DFT results

Formula; Space group; Method; Remark; Formation energy per atom [eV/atom]; experimental value
P4SY5; I4/m, tetragonal; DFT-LDA; doubtful: it includes the strain energy of another functional's geometry; -1.86; -
Br2HSr; Pm, monoclinic; r2SCAN meta-GGA; -; -1.90; -
As2Cd; Pna2_1, orthorhombic; PBEsol+D3(BJ); doubtful: it includes the strain energy of another functional's geometry; 0.09; As2Cd (tetragonal, I4122): formation enthalpy -17.5 kJ/mol, or -0.0605 eV/atom (298 K)
GdAgIn; P-62m; DFT (PBEsol); -; -0.48; -
Al3Ti3Zr2; F222, orthorhombic; DFT (PBEsol); -; -0.30; -
AgF12Nb2; P-1, triclinic; SG4; doubtful: it includes the strain energy of another functional's geometry; -2.61; -
ordered MgSe0.5Te0.5; R3m, rhombohedral; revTPSS; doubtful: it includes the strain energy of another functional's geometry; -1.09; -
Ba5SrTa2N6; Amm2; LAK; doubtful: it includes the strain energy of another functional's geometry; -0.98; -